{"formula": "VCu2", "sg": "Cmme", "xc": "DFT-r2SCAN", "density [g/cm³]": 8.18, "energy above competing phases [meV/atom]": 10, "cohesive energy [eV/atom]": 4.14, "states at Fermi level [per eV per atom]": 0.43}
{"formula": "Y2Cu2Zn", "sg": "Immm", "xc": "r2SCAN+rVV10", "density [g/cm³]": 6.38, "energy above competing phases [meV/atom]": 21, "cohesive energy [eV/atom]": 4.00, "states at Fermi level [per eV per atom]": 0.65}
{"formula": "BaPr2NiO5", "sg": "Immm", "xc": "r2SCAN+U", "density [g/cm³]": 6.78, "energy above competing phases [meV/atom]": -20}
{"formula": "MgPt7Si2", "sg": "I4/mmm", "xc": "r2SCAN+rVV10", "density [g/cm³]": 15.76, "energy above competing phases [meV/atom]": -20, "cohesive energy [eV/atom]": 6.14, "states at Fermi level [per eV per atom]": 0.44}
{"formula": "K2GeOS2", "sg": "Cmc21", "xc": "DFT-r2SCAN", "density [g/cm³]": 2.48, "energy above competing phases [meV/atom]": 48, "cohesive energy [eV/atom]": 3.75}
{"formula": "MgRuB", "sg": "P6222", "xc": "r2SCAN+rVV10", "density [g/cm³]": 5.59, "energy above competing phases [meV/atom]": 218, "cohesive energy [eV/atom]": 5.01, "states at Fermi level [per eV per atom]": 0.50}
{"formula": "ordered Ta0.5Nb0.5O2", "sg": "I41/a", "xc": "DFT-r2SCAN", "density [g/cm³]": 7.98, "energy above competing phases [meV/atom]": 43, "cohesive energy [eV/atom]": 7.13}
{"formula": "KZnAs", "sg": "P63/mmc", "xc": "DFT-r2SCAN", "density [g/cm³]": 3.79, "energy above competing phases [meV/atom]": -103, "cohesive energy [eV/atom]": 2.34}
{"formula": "SnTe7S16", "sg": "R-3m", "xc": "HSE06+D3", "density [g/cm³]": 4.53, "energy above competing phases [meV/atom]": 128}
{"formula": "Mn4Fe2Ga3", "sg": "I4/mmm", "xc": "DFT-r2SCAN", "density [g/cm³]": 7.27, "energy above competing phases [meV/atom]": 83, "cohesive energy [eV/atom]": 3.51, "states at Fermi level [per eV per atom]": 0.47}
{"formula": "CuMg14AlO16", "sg": "Pmmm", "xc": "r2SCANh", "density [g/cm³]": 3.87, "energy above competing phases [meV/atom]": 52}
{"formula": "Ni2SiAs", "sg": "Pbca", "xc": "DFT-r2SCAN", "density [g/cm³]": 6.96, "energy above competing phases [meV/atom]": 46, "cohesive energy [eV/atom]": 4.59, "states at Fermi level [per eV per atom]": 0.36}
{"formula": "LiGa(PO4)F", "sg": "P-1", "xc": "DFT-r2SCAN", "density [g/cm³]": 3.80, "energy above competing phases [meV/atom]": -5, "cohesive energy [eV/atom]": 5.04}
{"formula": "Ho3Co4Ga4", "sg": "Immm", "xc": "revTPSS", "density [g/cm³]": 9.39, "states at Fermi level [per eV per atom]": 0.74}
{"formula": "PrIrAl6", "sg": "P4/mmm", "xc": "DFT-r2SCAN", "density [g/cm³]": 5.37, "energy above competing phases [meV/atom]": 37, "states at Fermi level [per eV per atom]": 0.30}
{"formula": "beryllium", "sg": "P63/mmc", "case": "spin-restricted", "xc": "DFT-r2SCAN", "density [g/cm³]": 1.89, "cohesive energy [eV/atom]": 3.80, "states at Fermi level [per eV per atom]": 0.056, "observed": "Be (P63/mmc): density = 1.86 g/cm³ (fiber); Be (hcp, P63/mmc): cohesive energy = 3.32 eV per atom (0 K)"}
{"formula": "NbV3Sb4O20", "sg": "P2", "xc": "r2SCAN+rVV10", "density [g/cm³]": 5.06, "energy above competing phases [meV/atom]": 179, "cohesive energy [eV/atom]": 5.09}
{"formula": "AlSiTe", "sg": "R-3m", "xc": "r2SCAN+rVV10", "density [g/cm³]": 3.73, "energy above competing phases [meV/atom]": 0, "cohesive energy [eV/atom]": 3.98}
{"formula": "Y4PtS2", "sg": "Cmcm", "xc": "DFT-r2SCAN", "density [g/cm³]": 6.12, "energy above competing phases [meV/atom]": 13, "cohesive energy [eV/atom]": 5.73, "states at Fermi level [per eV per atom]": 0.47}
{"formula": "chalcopyrite zinc germanium arsenide", "sg": "I-42d", "xc": "DFT-r2SCAN", "density [g/cm³]": 5.29, "energy above competing phases [meV/atom]": -61, "cohesive energy [eV/atom]": 2.99, "observed": "density = 5.32 g/cm³ (chalcopyrite)"}
{"formula": "TcIr", "sg": "P-6m2", "xc": "DFT-r2SCAN", "density [g/cm³]": 17.10, "energy above competing phases [meV/atom]": 93, "cohesive energy [eV/atom]": 6.91, "states at Fermi level [per eV per atom]": 0.71}
{"formula": "TiV2O4", "sg": "C2/m", "xc": "r2SCAN+U", "density [g/cm³]": 4.79, "energy above competing phases [meV/atom]": 65, "states at Fermi level [per eV per atom]": 0.23}
{"formula": "Sr17Cu18ZnP18", "sg": "C2", "xc": "DFT-HSE06", "density [g/cm³]": 4.83, "energy above competing phases [meV/atom]": 28}
{"formula": "Hf2Ni3Si4", "sg": "Cmce", "xc": "DFT-r2SCAN", "density [g/cm³]": 8.98, "energy above competing phases [meV/atom]": -4, "cohesive energy [eV/atom]": 5.80, "states at Fermi level [per eV per atom]": 0.33}
{"formula": "6H-BTO", "xc": "DFT-r2SCAN", "density [g/cm³]": 5.86, "energy above competing phases [meV/atom]": 8, "cohesive energy [eV/atom]": 6.44, "observed": "density = 5.806 g/cm³ (hexagonal)"}
{"formula": "In32SbP31", "sg": "P-43m", "case": "spin-restricted", "xc": "r2SCAN+rVV10", "density [g/cm³]": 4.79, "cohesive energy [eV/atom]": 3.43}
{"formula": "PbSnTe2", "sg": "P4/mmm", "xc": "r2SCAN+rVV10", "density [g/cm³]": 7.31, "energy above competing phases [meV/atom]": 8, "cohesive energy [eV/atom]": 3.27}
{"formula": "Dy2O3", "sg": "P-3m1", "xc": "DFT-r2SCAN", "density [g/cm³]": 9.19, "energy above competing phases [meV/atom]": 46, "observed": "Dy2O3 (Ia-3): density = 8.16 g/cm³"}
{"formula": "Mg3AgAu6", "sg": "P21/m", "xc": "DFT-r2SCAN", "density [g/cm³]": 13.04, "energy above competing phases [meV/atom]": 9, "cohesive energy [eV/atom]": 3.26, "states at Fermi level [per eV per atom]": 0.26}
{"formula": "Ca2RuGe2", "sg": "C2/m", "xc": "DFT-r2SCAN", "density [g/cm³]": 5.01, "energy above competing phases [meV/atom]": 36, "cohesive energy [eV/atom]": 4.27, "states at Fermi level [per eV per atom]": 0.54}
{"formula": "spinel cadmium indate", "xc": "DFT-r2SCAN", "density [g/cm³]": 6.93, "energy above competing phases [meV/atom]": -17, "cohesive energy [eV/atom]": 4.16, "observed": "density = 6.92 g/cm³ (spinel, powder)"}
{"formula": "ordered Hg0.5Zn0.5Se0.5S0.5", "sg": "R3m", "xc": "r2SCAN+rVV10", "density [g/cm³]": 6.55, "energy above competing phases [meV/atom]": 84, "cohesive energy [eV/atom]": 2.58}